{"formula": "Co(0001) with adsorbed CH3CHCH", "xc": "rev-vdW-DF2", "closest C(ads)–Co(surf) contact [Å]": 1.92, "closest H(ads)–Co(surf) contact [Å]": 1.79, "longest C-H bond length in the adsorbate [Å]": 1.16, "longest carbon-carbon bond length in the adsorbate [Å]": 1.51}
{"formula": "CH3CH(CH3)NCCHNC(C)CH3 adsorbed on the Al/Co-terminated CoAl(110) surface", "xc": "rev-vdW-DF2", "closest C(ads)–Co(surf) contact [Å]": 1.79, "closest C(ads)–Al(surf) contact [Å]": 2.20, "closest N(ads)–Al(surf) contact [Å]": 2.00, "closest N(ads)–Co(surf) contact [Å]": 2.06, "longest carbon-carbon bond length in the adsorbate [Å]": 1.53, "longest C-N bond length in the adsorbate [Å]": 1.49}